DFT results

GAM run on Ga₄BP₄Sb [R3m] finished: electronic density of states near the Fermi level (within about 0.2 eV) = 0.080 states/eV per atom
r2SCAN+D3(BJ) run on SrZn2AlSi [I4mm], (100) surface, 6.4 Å film finished: surface energy per unit area = 1.20 J m⁻²